Computed values

Q: What does r²SCAN ΔSCF on r²SCAN+rVV10 geometries give for a surface Ta atom (bonded to 5 N, and to N of the adsorbate; 0.6 Å below the adsorbate-free surface's top heavy atom) beside intact adsorbed pyrrole on bare, distorted (100) surface of cubic TaN (coverage 0.65 per nm²) (remark: its lab check passed, but had no case like this; the thin slab distorts; the surface is metastable, as it has a lower form; the slab is probably too thin, so it may be 0.4 eV off)?
A: The EB(Ta 4f7/2) − EB(substrate Ta 4f7/2) is -0.14 eV, the Ta 4f7/2 XPS shift due to initial-state effects, measured from the substrate's own peak is -0.23 eV and the core-hole screening contribution to the Ta 4f7/2 BE shift relative to the substrate signal is 0.09 eV.